Calculated properties

With r2SCAN meta-GGA, we obtain for the (110) La₅IrS₄ surface in #87 a surface formation energy of 0.82 J m⁻².
Calculations on the (010) surface of SrMg5Sn2 in Immm with r2SCAN meta-GGA yield a surface formation energy of 0.58 J m⁻².
Calculations on the (01-18) surface of Lu3Fe7Co2 in R-3m with r2SCAN meta-GGA yield a surface formation energy of 2.00 J m⁻².
Calculations on the (102) facet of silver indium telluride (AgInTe₂) in #122 with r2SCAN+rVV10 yield a surface formation energy of 0.42 J m⁻².